Calculated properties

According to HISS, V_O + 2 H near the a-Al2O3/a-InGa3Zn2O8 interface (z = 0.3 Å into amorphous InGa3Zn2O8, with z = 0 at interface 1) (remark: one site in one model; shallow levels aren't counted; the passivant doesn't stay bonded at the defect; a nearby site is lower; a lower state of another sort isn't counted; includes a wider rearrangement of the stack; its depth differs with its charge) has a stable charge state q at EF = EV (amorphous InGa3Zn2O8) of 4 e and a stable charge state at the CBM of amorphous InGa3Zn2O8 of 2 e.
According to r2SCAN+rVV10, Hf(OEt)4 adsorbed on Si(100)-(2×1), with one H on each dimer atom (intact molecule, surface coverage 0.42 nm^-2) (remark: not checked against measurements; counts from the monomer, though the vapour can be largely dimers) has an adsorption energy (negative if bound) of -0.65 eV.
According to rev-vdW-DF2, CCHC adsorbed on Ru(0001) precovered with 3.9 CO per nm² (1.02 nm² cell) has a net charge of the adsorbed species by Bader analysis of -0.88 e, an adsorption-induced work function shift Δφ of -0.04 eV and a wavenumber of the stiffest harmonic adsorbate mode of 3038 cm⁻¹.
At the HSE06 ΔSCF on r2SCAN+rVV10 geometries level, a surface Hf atom (bonded to 6 O, and to N of the adsorbate; 1.8 Å below the adsorbate-free surface's top heavy atom) beside intact adsorbed trisilylamine on hydroxylated monoclinic HfO2 (-111) facet with 2.3 terminal OH and 2.3 μ-OH groups per nm² (surface concentration Γ = 0.76 nm⁻²) (remark: its lab check passed, but had no case like this; less sure for a transition metal in a compound) shows a Hf 4f7/2 BE shift from the substrate signal of 0.02 eV.
According to DFT-HSE06, a K-on-Ga substitution (K_Ga) in wurtzite GaN (total spin moment of 1 μB in the -1 charge state and 0 μB in the -2 charge state) (remark: from an extrapolated curve; such barriers missed their lab check, and real ones can be far lower) has a hole capture barrier Eb (classical, CCD, initial charge state q = -2) of 0.59 eV.
At the DFT-r2SCAN level, 1T'-MoTe2 (r2SCAN-relaxed structure, b < a < c) (remark: without dispersion, so weakly bound layers or chains may lie too far apart) shows a constant-mean-free-path ρλ (harmonic mean over the three principal axes) of 142 ×10⁻¹⁶ Ω m².
At the DFT-HSE06 level, an added F atom (bonded to 1 Si at 1.64 Å; 0.9 Å into the Si from the interface) at a Si dangling bond (backed by three Si, a centre of the Pb family) with added F (charge 0; 0.9 Å into the Si from the interface) in a stack of Si4O5N2 on (001) silicon (remark: one small model of the interface) shows a net charge on F from ground-state IAO population analysis of -0.56 e.
At the DFT-PBEsol level, (0001) cleavage through a layer of substitutional Te on Co sites in hexagonal Co (space group P6_3/mmc) (Te coverage 4.78 atoms nm⁻² or 1 per 4 primitive 1×1 cells of the plane, no net cell charge, cut through a 1.98 Å interlayer gap, Te embedded in the bulk before separation) shows a net Bader charge of tellurium of 0.16 e, a closest Te-Co contact of 2.457 Å, a local magnetic moment on Te of 0.05 Bohr magnetons and a dilation normal to the plane of the sheet of 0.22 Å.
At the ωB97M-V//ωB97X-D3(BJ) level, cleavage of free IrCl(PF3)2⁺ into IrCl(PF3) and PF3 with the charge remaining on IrCl(PF3) (remark: not checked against measurements) shows an energy of dissociation at 0 K of 2.29 eV.
At the DFT-HSE06 level, a Si atom (bonded to 4 Si at 2.32 to 2.35 Å; 1.9 Å into the Si from the interface) in a stack of nitrided Si(001)/SiO2 stack (remark: one small model of the interface) shows a net charge on Si from ground-state IAO population analysis of -0.10 e.
According to HSE06-D3(BJ)//r2SCAN+rVV10, the reaction PH3(g) → PH2* + H* (dissociative adsorption; PH2 goes to the Si atom and H to the Ge atom) at two bonded surface atoms (bare Si and bare Ge) on Si(110) surface with its remaining dangling bonds terminated by H (1.25 nm² surface cell) (remark: r2SCAN+rVV10 missed its lab check on barriers) has an energy barrier measured from the adsorbed state of 0.82 eV, a transition-state energy relative to the separated reactants of -0.42 eV and a reverse barrier of 1.68 eV.
At the r2SCAN+rVV10 level, monoclinic (P21/c) ZrO2 with La on 3.12% and Y on 3.12% of cation sites and compensating vacancies on 1.56% of O sites (zero pressure, one Zr30LaYO63 SQS) shows a mean static dielectric constant at fixed strain of 20.1, a lowest principal low-frequency permittivity at constant strain, electronic plus ionic of 16.8, an intermediate principal value of the clamped static dielectric tensor of 21.2 and a highest principal component of the static clamped-strain permittivity of 22.3.
According to ωB97M-V/SMD//B3LYP-D4, Si–N bond scission by N(CH3)4⁺/OH⁻ in water for the Si(NH2)3-NH2 cluster model of silicon nitride (reactants plus 3 explicit H2O, preformed etchant complex conc. 1 M, associative mechanism) (remark: this method missed its lab check) has a free energy of the pre-reaction complex with respect to the isolated reactants at 25 °C of 25.1 kJ mol⁻¹, a first transition-state free energy referenced to the reactants at infinite separation (silicon–oxygen bond formation, 25 °C) of 65.9 kJ mol⁻¹, a relative Gibbs energy of intermediate 1 (adduct, 25 °C, separated reactants = 0) of 44.8 kJ mol⁻¹, a ΔG(separated reactants → adduct Int2) at 25 °C of 13.7 kJ mol⁻¹, a ΔG(TS3, Si–N cleavage) vs. separated reactants at 25 °C of 14.0 kJ mol⁻¹ and a Gibbs energy ΔG of the post-reactive complex relative to the reactants at infinite separation (25 °C) of -37.5 kJ mol⁻¹.
At the r2SCAN on r2SCAN+rVV10 geometries level, a Si atom (in a molecule with no bond to the surface; bonded to O and 3 C) of intact adsorbed SiMe3(OEt) on α-cristobalite SiO2(101) with 4.9 Q³ silanols/nm² (surface concentration Γ = 0.61 nm⁻²) shows a ground-state q_Bader(Si) of 2.90 e, a Si Bader charge (core-hole state, incl. hole charge) of 2.16 e and a change in adsorbate Bader electron population from the ground state to the core-hole state (overestimates electron transfer) of 0.05.
At the r2SCAN+rVV10 level, one Ag atom on unsupported monolayer 1H-MoS2 with a 21.8° tilt boundary of pentagon-heptagon pairs, Mo-Mo bonded (as-landed position, N_sheet = 120 with PBC) (remark: the cell has a second, opposite boundary) shows an E_HOMO vs. vacuum level on the side with the atom of -5.29 eV and a lowest unoccupied eigenvalue aligned to the electrostatic vacuum potential on the atom's side of -5.14 eV.
According to RPBE//rev-vdW-DF2, the reaction star-C4* → CCC* + C* on Al-terminated γ-TiAl(110) (star-C4: three bare carbon atoms around a fourth) (remark: not checked against measurements) has a ΔE_rxn (species adsorbed separately) of -0.40 eV.
At the rev-vdW-DF2 level, AlBr2Cl adsorbed on Al/Sc-terminated Al3Sc(111) shows a ΔZPE of adsorption of 0 eV, a net charge of the adsorbed species by Bader analysis of -1.02 e, a ΔΦ upon adsorption (1 adsorbate per 1.16 nm²) of 0.58 eV and a wavenumber of the stiffest harmonic adsorbate mode of 484 cm⁻¹.
At the r2SCAN+rVV10//rev-vdW-DF2 level, the reaction Mo(CH3C(CH2)(CH3)N)* → Mo* + CH3C(CH2)(CH3)N* on Mo/Si-terminated tetragonal MoSi2(110) (remark: this method puts whole depositions too far uphill) shows a ΔE_rxn (species adsorbed separately) of 0.18 eV.
According to LAK on r2SCAN geometries, an O atom (bonded to 3 In; 3.47 Å from the defect) at interstitial H (charge +1; as a hydroxyl; nearest metals In at 2.6 Å, In at 2.7 Å, In at 2.8 Å, Ga at 2.9 Å and In at 3.5 Å) in amorphous In-Ga oxide (In:Ga = 3:1) (remark: such values missed their lab check; a learned potential made the glass) has a ¹⁷O quadrupolar coupling constant C_Q of 5.07 MHz.
At the DFT-HSE06 level, a Zr-on-Mg substitution (Zr_Mg) in rocksalt MgO (in the q = +2 charge state) shows a Zr–O distance to the 6 nearest O neighbors of 2.08 Å and a Zr–O bond-stretching force constant (6 nearest O neighbours) of 6.8 eV/Å².
At the RPBE//rev-vdW-DF2 level, the reaction Al(CH3CH(CH2)CH3)3* → Al(CH3CH(CH2)CH3)2* + CH3CH(CH2)CH3* on Al-terminated θ-CuAl2(001) precovered with 1.6 acac per nm² (1.83 nm² cell, acac: acetylacetonate) (remark: only an estimate, as no saddle converged; the reactant is unbound in this method, so this means little) shows an intrinsic activation energy of the surface step, from the adsorbed reactant of 0.07 eV.
According to r2SCAN+rVV10, a shorted capacitor of polar (Pca21) Hf0.5Zr0.5O2 (111) between Ru(0001) electrodes (6 cation planes thick, ordered alloy, hcp Ru strained to fit the film, abrupt single-domain model, polarization counted from cubic fluorite, with Ta in place of all the outermost cations and 1/2 O added for each outermost cation at its top interface, polarized away from the top interface, at the interface that the polarization points toward) (remark: not checked against measurements) has an areal number density of film Hf to electrode Ru contacts of 13.3 per nm², a shortest distance from a film hafnium atom to an electrode ruthenium atom of 2.97 Å and a mean separation of film Hf and electrode Ru atoms in contact across the interface of 3.27 Å.
According to DFT-r2SCAN, the γ-line for a rigid shift of 1/3[2-1-10] on the (0001) plane of hexagonal SiC (space group P6_3mc) (slip between the widely spaced atomic planes (shuffle)) has a magnitude of the slip vector of 3.075 Å.
At the transition-state theory on r2SCAN+rVV10 level, the reaction C4H9O2* + H2 → C4H10O2 + H* at a full inhibitor layer of butanal (bound by butanal + H* → C4H9O*; 3.0 per nm²) on hydroxylated (-111) surface of monoclinic ZrO2, with 4.5 bridging OH groups per nm² (1.33 nm² supercell, gas pressure 10 Pa) (remark: this method missed its lab check on layers' densities and losses; the reference surface relaxed to a lower form) shows a base-10 logarithm of the per-site net rate in s⁻¹ at 150 °C, assuming no competing reactions of -24.0, a base-10 logarithm of the per-site net rate in s⁻¹ at 250 °C, assuming no competing reactions of -17.8, a base-10 logarithm of the per-site net rate in s⁻¹ at 350 °C, assuming no competing reactions of -13.6 and a base-10 logarithm of the per-site net rate in s⁻¹ at 450 °C, assuming no competing reactions of -10.6.